DFT results

r2SCAN, for the best-conducting or the mean polarisation gives intermetallic TiCoGa5 (space group P4/mmm) (remark: above a zero of ε1 at 1.44 eV that is too damped to count) a lowest plasmon energy (best-conducting or mean polarization) of 15.37 eV.

r2SCAN, for the best-conducting or the mean polarisation predicts that Sc5Si6 (scandium silicide) (space group Cmmm) (remark: above a zero of ε1 at 1.32 eV that is too damped to count) has a lowest plasmon energy (best-conducting or mean polarization) of 16.51 eV.

r2SCAN, for the best-conducting or the mean polarisation gives Re4As5S4 (space group F-43m) (remark: above a zero of ε1 at 0.34 eV that is too damped to count) a lowest plasmon energy (best-conducting or mean polarization) of 22.05 eV.

r2SCAN, for the best-conducting or the mean polarisation gives Co2CuGe2 (cobalt copper germanide) (space group Pnma) (wavelength: 633, thickness: 10) (remark: above a zero of ε1 at 2.41 eV that is too damped to count) a lowest plasmon energy (best-conducting or mean polarization) of 18.13 eV.

r2SCAN, for the best-conducting or the mean polarisation gives PuRh2Si2 (space group I4/mmm) (remark: above a zero of ε1 at 0.21 eV that is too damped to count) a lowest plasmon energy (best-conducting or mean polarization) of 17.33 eV.

r2SCAN, for the best-conducting or the mean polarisation gives intermetallic DyRuGa3 (space group Pm-3m) (remark: above a zero of ε1 at 0.93 eV that is too damped to count) a lowest plasmon energy (best-conducting or mean polarization) of 16.10 eV.

r2SCAN, for the best-conducting or the mean polarisation gives Cr2AlB2 (space group Cmmm) (remark: above a zero of ε1 at 0.66 eV that is too damped to count) a lowest plasmon energy (best-conducting or mean polarization) of 23.27 eV.

r2SCAN, for the best-conducting or the mean polarisation gives η-Zr4Pd2O (remark: above a zero of ε1 at 0.44 eV that is too damped to count) a lowest plasmon energy (best-conducting or mean polarization) of 14.62 eV.

r2SCAN, for the best-conducting or the mean polarisation predicts that BaPd8As4 (space group I4/m) (remark: above a zero of ε1 at 2.85 eV that is too damped to count) has a lowest plasmon energy (best-conducting or mean polarization) of 20.80 eV.

r2SCAN, for the best-conducting or the mean polarisation gives Zr5Al3N (zirconium aluminum nitride) (space group P6_3/mcm) (wavelength: 920, thickness: 10) (remark: above a zero of ε1 at 1.12 eV that is too damped to count) a lowest plasmon energy (best-conducting or mean polarization) of 16.05 eV.

r2SCAN, for the best-conducting or the mean polarisation predicts that AuGeTe (space group Pmn21) has a lowest plasmon energy (best-conducting or mean polarization) of 1.08 eV.

r2SCAN+rVV10, for the best-conducting or the mean polarisation gives Sc2TiCo5B2 (space group P4/mbm) (remark: above a zero of ε1 at 1.06 eV that is too damped to count) a lowest plasmon energy (best-conducting or mean polarization) of 15.53 eV.

r2SCAN, for the best-conducting or the mean polarisation gives PaZrTc2 (space group Fm-3m) (remark: above a zero of ε1 at 1.07 eV that is too damped to count) a lowest plasmon energy (best-conducting or mean polarization) of 12.75 eV.

r2SCAN, for the best-conducting or the mean polarisation predicts that Ti2In2N (titanium indium nitride) (space group R-3m) (remark: above a zero of ε1 at 0.81 eV that is too damped to count) has a lowest plasmon energy (best-conducting or mean polarization) of 13.78 eV.

r2SCAN, for the best-conducting or the mean polarisation gives intermetallic Y3IrGa3 (space group Cmcm) (wavelength: 633, thickness: 10) (remark: above a zero of ε1 at 2.70 eV that is too damped to count) a lowest plasmon energy (best-conducting or mean polarization) of 14.50 eV.

r2SCAN, for the best-conducting or the mean polarisation predicts that ThCr2Si2-type PrNi2As2 (remark: above a zero of ε1 at 2.43 eV that is too damped to count) has a lowest plasmon energy (best-conducting or mean polarization) of 17.01 eV.